Computed values

1. Sn₂SeS₃ (space group R3̄m, no. 166), +2.4% biaxial strain in the (0001) plane, other dimensions held: DFT (r2SCAN) (remark: doubtful) average electronic part of the relative permittivity 6.761, n_∞ (orientational average) 2.600
2. CdZnGeSe₄ (space group I4̄, no. 82), +2.4% uniaxial strain along [100], other dimensions held: DFT (r2SCAN) (remark: doubtful) average electronic part of the relative permittivity 6.893, n_∞ (orientational average) 2.625
3. SnZn3Se4 (space group R3m): DFT (PBEsol) (remark: doubtful) average electronic part of the relative permittivity 9.049, n_∞ (orientational average) 3.008
4. Ag₂B₂SeTe₃ (space group C2, no. 5), -1.5% biaxial strain in the (001) plane: DFT (PBEsol) (remark: doubtful) average electronic part of the relative permittivity 11.71, n_∞ (orientational average) 3.421
5. Cu₂YGaSe₄ (space group I4̄2m, no. 121): DFT (PBEsol) (remark: doubtful) average electronic part of the relative permittivity 9.169, n_∞ (orientational average) 3.028
6. CaZn3SeTe3 (space group R3m), -1.6% biaxial strain in the (0001) plane: r2SCAN+D3(BJ)-ATM average electronic part of the relative permittivity 6.535, n_∞ (orientational average) 2.557
7. CsAlC2S3O3 (space group P1): DFT (PBEsol) average electronic part of the relative permittivity 4.119, n_∞ (orientational average) 2.030
8. RbAgZnS₂ (space group C2/c, no. 15): DFT (PBEsol) (remark: doubtful) average electronic part of the relative permittivity 6.091, n_∞ (orientational average) 2.468
9. Cs₂PoI₆ (space group I4/m, no. 87), +1.5% biaxial strain in the (001) plane: DFT (r2SCAN) average electronic part of the relative permittivity 4.408, n_∞ (orientational average) 2.100, linear birefringence (e-ray index minus o-ray index) 0.009
10. sinoite (disilicon dinitride oxide): r2SCAN+D3(BJ) average electronic part of the relative permittivity 3.194, n_∞ (orientational average) 1.787; vs experiment: refractive index 1.85 (sinoite, at 589 nm, greatest principal value)
11. Sr4AsSbBr2 (space group P2/m): DFT (r2SCAN) average electronic part of the relative permittivity 5.354, n_∞ (orientational average) 2.314
12. Mg₂PbSnS₄ (space group P2/m, no. 10): DFT (PBEsol) (remark: doubtful) average electronic part of the relative permittivity 9.668, n_∞ (orientational average) 3.109
13. MgPb₂ZnTe₄ (space group R3m, no. 160): DFT (PBEsol) (remark: doubtful) average electronic part of the relative permittivity 9.412, n_∞ (orientational average) 3.068
14. NaY₂AgSe₄ (space group P2/m, no. 10), at 2 GPa: DFT (PBEsol) average electronic part of the relative permittivity 8.049, n_∞ (orientational average) 2.837
15. RbKP₂F₈ (space group C2, no. 5): r2SCAN+D3(BJ) average electronic part of the relative permittivity 2.045, n_∞ (orientational average) 1.430
16. Cs₂Rb₂TeHI (space group Imm2, no. 44): DFT (PBEsol) average electronic part of the relative permittivity 3.598, n_∞ (orientational average) 1.897
17. SrAlInSnO₆ (space group R3, no. 146): DFT (PBEsol) average electronic part of the relative permittivity 4.305, n_∞ (orientational average) 2.075, linear birefringence (e-ray index minus o-ray index) -0.017
18. Ca₂SF₂ (space group P3̄m1, no. 164): r2SCAN+D3(BJ)-ATM average electronic part of the relative permittivity 3.173, n_∞ (orientational average) 1.781, linear birefringence (e-ray index minus o-ray index) -0.081
19. BaMgTeSe (space group Pm, no. 6): DFT (r2SCAN) average electronic part of the relative permittivity 6.012, n_∞ (orientational average) 2.452
20. Cd₅PbS₄Se₂ (space group P3m1, no. 156): DFT (PBEsol) (remark: doubtful) average electronic part of the relative permittivity 7.020, n_∞ (orientational average) 2.650
21. AgZn2GaS4 (space group I-42m): DFT (PBEsol) average electronic part of the relative permittivity 6.787, n_∞ (orientational average) 2.605, linear birefringence (e-ray index minus o-ray index) -0.015
22. ZrNiGe half-Heusler: DFT (PBEsol) (remark: doubtful) average electronic part of the relative permittivity 20.54, mean phonon thermal conductivity κ_ph at a temperature of 300 K 19.89 W/m-K, average lattice thermal conductivity of the isotopically pure crystal at 300 K 22.92 W/m-K, n_∞ (orientational average) 4.532
23. BaSr₃Mg₂As₄ (space group Cm, no. 8), -0.75% uniaxial strain along [001]: DFT (PBEsol) (remark: doubtful) average electronic part of the relative permittivity 9.126, n_∞ (orientational average) 3.021
24. KIO3 (space group Pmn21): DFT (r2SCAN) average electronic part of the relative permittivity 3.430, n_∞ (orientational average) 1.852; vs experiment: KIO3 (P1): refractive index 1.6959 (at 589 nm, least principal value)